Computed values

crystal & space group & method & remark & energy of formation [eV per atom] \\
\hline
Ge$_{2}$SiC & Cm & LDA & - & 0.50 \\
ZrWB$_{4}$ & P$\bar{6}$m2 & PBE & - & -0.50 \\
Ti2SeS & P-6m2 & PET-OMat-S (machine-learned potential) & - & -1.26 \\
CaCoOSe & Cmcm & PBEsol & - & -1.35 \\
Al$_{2}$BiSe$_{4}$ & P4/nnc & r2SCAN & - & -0.87 \\
Re$_{2}$MoO$_{9}$ & P4/mmm & r2SCAN & doubtful: it includes the strain energy of another functional's geometry & -1.80 \\
Sc$_{3}$InAlN$_{5}$ & Imm2 & LDA & doubtful: it includes the strain energy of another functional's geometry & -1.67 \\
Ag$_{2}$Sb$_{2}$S$_{3}$Te$_{3}$ & Cm & PBE & - & -0.02 \\